[r²SCAN] AlNaTe2 in C2, no. 5: bulk modulus = 10 GPa
[r²SCAN+U] chromium(III) oxide (Cr2O3) in R32, no. 155: bulk modulus = 228 GPa [experiment: Cr2O3 (eskolaite, R-3c): bulk modulus = 231 GPa (isothermal, high-pressure XRD)]
[r²SCAN+rVV10] rutile-type ZrO2 in P42/mnm: bulk modulus = 217 GPa [experiment: ZrO2 (ZrO2 type, 7-coordinated, P21/c): bulk modulus = 210 GPa]
[r²SCAN+U] Cs23Ti12O35 in Cm: bulk modulus = 28 GPa
[r²SCAN+rVV10] Rb5K4Pt2C4I5 in C2: bulk modulus = 23 GPa
[r²SCAN] ZrGaScZnN4 in R3m, no. 160: bulk modulus = 197 GPa
[r²SCAN] Re2Mo6WC9 in P321, no. 150: bulk modulus = 388 GPa
[r²SCAN] Mn3Te4 in P-43m, no. 215: bulk modulus = 16 GPa
[r²SCAN] Mn6Mo3TiGe2 in P3m1, no. 156: bulk modulus = 148 GPa
[r²SCAN] SnMgLu2O6 in P21/c, no. 14: bulk modulus = 163 GPa
[r²SCAN] Al5Mo in P6322, no. 182: bulk modulus = 133 GPa
[r²SCAN+rVV10] SnZnCdSb2Te in P3m1, no. 156: bulk modulus = 45 GPa
[r²SCAN] Fe2AgNaS4 in Pc, no. 7: bulk modulus = 51 GPa
[r²SCAN+rVV10] HfHO in P4/nmm, no. 129: bulk modulus = 190 GPa
[r²SCAN] MgB12H10 in Imma, no. 74: bulk modulus = 18 GPa
[r²SCAN+rVV10] SnRb2O2S in Cmcm, no. 63: bulk modulus = 38 GPa
[r²SCAN+U] V2SrO5 in C2/c, no. 15: bulk modulus = 61 GPa
[r²SCAN] Fe5B3 in I4/mcm: bulk modulus = 228 GPa
[r²SCAN] SrCaThPo4 in P2/m: bulk modulus = 23 GPa
[r²SCAN] dimolybdenum nitride (Mo2N) in Fd-3m, no. 227: bulk modulus = 325 GPa [experiment: Mo2N (phase not stated): bulk modulus = 301 GPa]
[r²SCAN] SnNa3 in Fm-3m, no. 225: bulk modulus = 20 GPa
[r²SCAN] Nb4O5 in Cmmm: bulk modulus = 229 GPa
[r²SCAN] NbTi2C3 in Pnma, no. 62: bulk modulus = 281 GPa
[r²SCAN] GaMn4V2Ti in I4/mmm, no. 139: bulk modulus = 102 GPa